Simulation summary

Task: estimate the optB88-vdW//r2SCAN+rVV10 result for the reaction Ru(acac)2(CO)2 → Ru(acac)2(CO)* + CO (Ru(acac)2(CO)2 = bis(acetylacetonato)dicarbonylruthenium) at a full inhibitor layer of (dimethylamino)trimethylsilane (bound by SiMe3(NMe2) + H* → SiC3H9* + C2H7N; 2.8 per nm²), less one molecule per cell, on amorphous SiO2 film surface with an areal OH density of 4.1/nm² (simulation cell cross-section 1.45 nm²) (remark: not checked against measurements; an unconfirmed saddle; crowded by its periodic images; one patch of a glass that a learned potential made; the slab has a lower form).
Answer: transition-state energy relative to the adsorbed state 1.98 eV